compound  method  nearest-neighbour distance from adsorbate Mo to surface Mo [Å]  nearest-neighbour C_ads–Mo_surf distance [Å]  nearest-neighbour O_ads–Mo_surf distance [Å]  Mo–C bond length in the adsorbate [Å]  largest C-C bond length inside the adsorbate [Å]  Mo–O bond length in the adsorbate [Å]
MoOCp adsorbed on Mo(321)  rev-vdW-DF2  2.40  2.18  2.02  2.55  1.49  2.09